DFT (PBEsol) run on monoclinic MoAg in P21/m, (010) face, 8.2 Å slab finished: DOS within ~0.2 eV of E_F = 0.606 states/eV per atom
DFT (PBE) run on 3C-SiC in F-43m, (110) surface, 7.7 Å film, hydrogen-capped finished: E_vac − E_CBM = 3.07 eV
DFT (PBE) run on orthorhombic ZrTiSi2 in Pmn21, (010) face, 6.8 Å slab finished: γ_surf = 2.37 J m⁻²
HSE06@PBE run on monoclinic TaNbO5 in P21/m finished: theoretical smallest valence-to-conduction band gap at the same k-point = 4.833 eV
DFT (r2SCAN) run on orthorhombic KO3Cl in Pnma, (100) face, 13.8 Å slab finished: E_vac − E_VBM = 6.80 eV
DFT (PBE) run on trigonal Pb3MgNb2O9 (PMN) in P-3m1 finished: atomic volume = 13.5 Å³ per atom
HSEsol run on Sc2BiO4Br in P4/mmm, (101) surface, 10.8 Å film finished: theoretical energy gap = 3.76 eV
PET-MAD-S 1.6+D3(BJ) (machine-learned potential) run on Ba2ZrTiO6 in P4/mmm finished: formation energy referenced to the Pm-3m phases of BaTiO3 and BaZrO3 = 9.421 meV/atom
DFT (LDA) run on monoclinic Bi4Sb2Te9 in C2/m (remark: doubtful: it includes the strain energy of another functional's geometry) finished: formation enthalpy = -0.17 eV atom⁻¹
DFT (PBE) run on PtTe2 (platinum ditelluride), P-for-Te substitution (P_Te) in a sheet, dopant: P, 12.5% (remark: doubtful) finished: total magnetization of the cell = 0.115 Bohr magnetons, maximum local spin moment = 0.014 Bohr magnetons
DFT (PBEsol) run on cristobalite-like germanium(IV) selenide in I-42d, (110) face, 6.1 Å slab finished: E_vac − E_CBM = 4.29 eV
DFT (r2SCAN) run on Mg6GaSb in Pmm2, neutral Mg-on-Sb antisite, 32-atom cell finished: DOS within ~0.4 eV of E_F = 0.419 states/eV per atom
DFT (LDA) run on monoclinic BiSbSeTe2 in Cm, (010) face, 8.5 Å slab finished: theoretical smallest valence-to-conduction band gap at the same k-point = 0.516 eV
DFT (PBEsol) run on LiCu2Cd in P63/mmc, (10-10) surface, 11.0 Å film finished: mean NN distance = 2.472 Å, distance between the top and bottom atomic planes of the slab = 9.600 Å, smallest interatomic separation = 2.381 Å
DFT (PBEsol) run on cubic Pa2SO3 in Pn-3m finished: DOS within ~0.4 eV of E_F = 1.236 states/eV per atom, largest normal-mode wavenumber at the simulation cell's Brillouin-zone center = 429.3 1/cm
DFT (PBEsol) run on hexagonal Na6ZnSe3S in P63mc finished: atomic volume = 23.4 Å³ per atom